Calculations on ScHfTi2N4 [R3m] with DFT (r2SCAN) yield a density of 7.46 g/cm³, an energy above competing phases of 57 meV/atom, a cohesive energy of 6.83 eV/atom and a states at Fermi level of 0.36 per eV per atom. Calculations on Hg₂PdF₄ [Immm] with r2SCAN+rVV10 yield a lowest optical vibration of 47 cm⁻¹, a highest vibration at Γ, with the longitudinal shift of 527 cm⁻¹, a total width of the hyperbolic ranges of 172 cm⁻¹ and a lowest polar vibration of 63 cm⁻¹. With DFT (r2SCAN), we obtain for CsTe2O6 [R-3m] a density of 5.66 g/cm³, an energy above competing phases of -98 meV/atom and a cohesive energy of 3.76 eV/atom. Calculations on K2Na3LiSb2 [P-4m2] (gap: HSE06, wavelength: 589, thickness: 500) with r2SCAN with independent particles and HSE06's gap, where absorption reaches 1 per μm yield a photon energy at which absorption reaches 1 per μm of 1.65 eV. Calculations on AcTeBr [P4/nmm] with DFT (r2SCAN) yield a mean linear thermal expansion at 300 K in the full quasi-harmonic approximation by r2SCAN of 16.8 10⁻⁶/K and a share of the positive part of the expansion at 300 K that modes with a negative Grüneisen parameter cancel, by r2SCAN of 0.0 %. With DFT-PBEsol, we obtain for NaMgBO3 [C2/c] a net magnetic moment of 0.00 μB/atom. With r2SCAN+rVV10, we obtain for LiCdPS₄ [I-4] a formation energy of -0.74 eV/atom. Calculations on NiCuH₂ [R-3m] with DFT (r2SCAN) yield a formation energy of 0.05 eV/atom. Calculations on YRuB₂ [Pnma] with DFT (r2SCAN) yield a spin polarisation of the current, negative for the minority spin of 0.0 %, a lowest plasma frequency of any direction of 2.07 eV, a highest plasma frequency of any direction of 2.25 eV, a resistivity times mean free path of 21.6 10⁻¹⁶ Ω m², a resistivity times mean free path, along the best axis of 19.5 10⁻¹⁶ Ω m² and a resistivity times mean free path, along the worst axis of 24.5 10⁻¹⁶ Ω m². With DFT (r2SCAN), we obtain for TlAlCl₄ (thallium(I) tetrachloroaluminate) [I4₁/a] a net magnetic moment of 0.00 μB/atom. Calculations on K3AgCl2 [P-3m1] with r2SCAN+rVV10 yield a formation energy of -1.42 eV/atom. With DFT (r2SCAN), we obtain for Mg₂InGa₃ [Cmmm] a formation energy of -0.06 eV/atom. With DFT-PBE, we obtain for Na₃VPt₄ [I-43m] (wavelength: 633, thickness: 10) a chroma C* of 2, a share of sunlight that a flat surface absorbs of 38 %, a transmittance of daylight through a film 10 nm thick of 18 %, a width of the hyperbolic range of photon energy of 0.00 eV and a contrast of the reflectance between polarisations at 633 nm of 0 points. With hybrid DFT (HSE06), we obtain for Zn4SbTe2Br [I-4] a calculated least direct gap of 1.98 eV. Calculations on SmThN₂Br [Cmcm] with DFT (r2SCAN) (remark: 4f moments left out) yield a net magnetic moment of 0.00 μB/atom. Calculations on LiGeCl₃ [P6₃] with DFT (r2SCAN) yield a net magnetic moment of 0.00 μB/atom. With r2SCAN+rVV10, we obtain for Nb3TeI7 [P63mc] a formation energy of -0.68 eV/atom. With hybrid DFT (HSE06), we obtain for Al₂CF₂ [P-3m1] a calculated band gap of 2.19 eV. Calculations on LaAsO [P21/m] with r2SCAN+rVV10 yield a net magnetic moment of 0.00 μB/atom. Calculations on Na₂LiAlF₆ [R3] with r2SCAN+rVV10 yield a density of 2.93 g/cm³, an energy above competing phases of 33 meV/atom and a cohesive energy of 4.73 eV/atom. Calculations on La₇Lu [Fm-3m] with PBEsol, at 300 K with vibrations yield a volume at 300 K with vibrations by PBEsol of 33.38 Å³ per atom. Calculations on RbNaSnO₃ [C2/c] with the Bethe-Salpeter equation (on r2SCAN's bands) yield a total oscillator strength of the first bright exciton of 0.45 per nm³, a best-polarised oscillator strength of the first bright exciton of 1.3 per nm³, a binding energy of the lowest singlet exciton by the Bethe-Salpeter equation of 0.708 eV, a height of the first bright exciton above the lowest singlet of 0.000 meV and a separation of the lowest singlet from the first that isn't dark of 0.000 meV. With HSE06+D3, we obtain for claudetite II (arsenious oxide) a calculated least direct gap of 4.74 eV, a density of 4.13 g/cm³ and an energy above competing phases of -108 meV/atom. Experimentally, it has a band gap of 4.0 eV (monoclinic) and a density of 4020 kg/m³ (monoclinic (claudetite II)). Calculations on YSc₂Te₃ [P6₃/mmc] with DFT (r2SCAN) yield a volume of 26.8 Å³/atom.